Calculated properties

Within ωB97M-V//ωB97X-D3(BJ), the gas-phase reaction Mo(CO)5 + Si(NH2)(OSiH3)3 → MoH(NHSi(OSiH3)3)(CO)5 (second reactant: a molecular model of an amino group on oxide; surface modeled: silicon oxynitride) (remark: not checked against measurements; the pair has a much lower bound form, so the molecule may stay on the site instead; the path may end in a higher isomer of the product) is found to have a reaction enthalpy at 298 K of 1.4 kJ/mol, a Gibbs energy of reaction at 100 °C and 1 bar of 78.2 kJ/mol, a Gibbs energy of reaction at 200 °C and 1 bar of 99.5 kJ/mol, a Gibbs energy of reaction at 300 °C and 1 bar of 120.6 kJ/mol and a Gibbs energy of reaction at 400 °C and 1 bar of 141.5 kJ/mol. an O vacancy in the interfacial region between Al₂O₃ and the In-terminated InP(001) substrate (0.1 Å into the amorphous Al2O3 from interface 1, the upper cation-terminated (001) face of InP against Al2O3, total charge +2, reaction: H in the O vacancy + H on a nearby anion → the vacancy + H2) was studied in HISS (remark: one path at one site in one model; not checked against measurements), where its reverse barrier equals 0.89 eV. Within DD-RSH-CAM, a Mo_Zr center in ZrSiO₄ (I4₁/amd) (remark: less sure for a partly filled d or f shell; the carriers may be the host's own; a charge may not be stable) is found to have a transition level above valence band (-1/-2) of 6.92 eV and a transition level below conduction band (-1/-2) of 1.08 eV. Within r2SCAN with HSE06 band edges, a Ta_Zn center in MgZn₃Se₄ (P-43m) (alloy with ordered site occupancies, growth conditions best suited to forming the defect, μ_Ta − μ_Ta(elemental) = -0.07 eV, μ_Zn − μ_Zn(elemental) = -0.24 eV) (remark: an unsure finite-size correction; not checked against measurements) is found to have a formation energy with Fermi level at valence band top (charge +3) of -1.01 eV. Within r2SCAN+rVV10, HCl-adsorbed a-HfO₂ (10.0 HCl/nm², initially bare surface) (1.20 nm² surface cell) (remark: a rebuilt layer, which a real surface needn't reach; from a provisional projection; one patch of a glass that a learned potential made) is found to have a mean ICOHP of the intact back bonds to Hf before the modification (lifted surface O bonded to 1 H of the added atoms) of -4.57 eV and a mean ICOHP of the intact back bonds to Hf after the modification (lifted surface O bonded to 1 H of the added atoms) of -4.69 eV. Within HSE06 on r2SCAN geometries, an O atom (bonded to 1 In, 1 Ga and 1 Zn; 2.28 Å from the defect) at an O vacancy with one H 3.9 Å away (charge -1; as H on metal; the missing O was bonded to 2 Ga and 1 Zn; the metals nearest to the vacant site are Ga at 1.3 Å, Ga at 2.1 Å, In at 2.1 Å, Ga at 3.3 Å and Ga at 3.4 Å) in amorphous indium gallium zinc oxide with an atomic ratio of In:Ga:Zn = 1:2:1 (remark: such values missed their lab check; a learned potential made the glass; metals trap two of the electrons, and in HSE06 such forms are almost never as stable as charge +1) is found to have a quadrupole coupling C_Q of ¹⁷O of 6.61 MHz. hexafluorobutadiene adsorbed on α-cristobalite SiO2(101) with 4.9 F per nm² (intact molecule, surface coverage 0.61 nm^-2) was studied in r2SCAN+rVV10, where its net Bader charge on the adsorbate equals -0.01 e and its vacuum level shift on adsorption equals -0.11 eV. gaseous MoO2Cl(OH) (name: chloro(hydroxo)dioxomolybdenum) was studied in G0W0@ωB97X-D3(BJ)//ωB97X-D3(BJ) (remark: not checked against measurements), where its binding energy of occupied level 13 (counted from the highest, with levels of like energy grouped) equals 31.8 eV. Within r2SCAN molecular dynamics, a recoiling Ga atom in GaN (P63mc) (wurtzite structure, bonded to 4 N, 192-atom cell at 0 K, kicked about 3° off [000-1], 69° from pointing at a bonded neighbour, on a line that passes 0.2 Å from the N atom 3.2 Å ahead, one trajectory after a recoil of 51.4 eV) is found to have a kinetic energy of the struck atom (at 650.73 fs) of 0.05 eV. An In atom (bonded to 5 O; 3.18 Å from the defect) at two interstitial H from a split H2 (charge 0; as one H on metal and a hydroxyl; the metals nearest to either H are In at 1.7 Å, Zn at 2.5 Å, Ga at 2.6 Å, In at 2.6 Å and Ga at 3.0 Å) in amorphous indium gallium zinc oxide with an atomic ratio of In:Ga:Zn = 2:1:1 was studied in LAK on r2SCAN geometries (remark: such values missed their lab check, which had only other elements; a learned potential made the glass; the structure isn't a minimum in HSE06), where its quadrupole coupling C_Q of ¹¹⁵In equals 287 MHz. Within PBEsol on r2SCAN geometries, vanadium diffusion via vacancies in Mo₃Al (Pm-3n) (Mo-site substitutional–vacancy pair, vacancy also on the Mo site) (remark: the same calculation in r2SCAN missed its lab check; an upper bound) is found to have an activation energy of diffusion at a fixed vacancy concentration of 3.29 eV. An ordered alloy with Hf on 1 of 16 Mo sites in Mo (Im-3m) (neutral Mo15Hf cell of symmetry Pm-3m) was studied in DFT (PBEsol), where its mean lattice constant a (of the host's cell) equals 3.147 Å.